O vacancy with added 2 H near the interface of SiO2 on Si(001) (model 3), 5.6 Å into the amorphous SiO2 from interface 1
functional: HSE06 hybrid DFT
remark: one site in one model; includes a wider rearrangement of the stack; not checked against measurements
E_bind(2 H) referenced to free atoms, positive for binding, q = 0 for both initial and final states: 5.83 eV
E_bind (positive = bound) referenced to 2 H atoms in vacuum, E_F = E_V of Si: 5.83 eV
E_bind (positive = bound) referenced to 2 H atoms in vacuum, E_F = (E_VBM + E_CBM)/2 of Si: 5.83 eV
dissociation energy into 2 free H atoms, Fermi level at the CBM of Si: 5.83 eV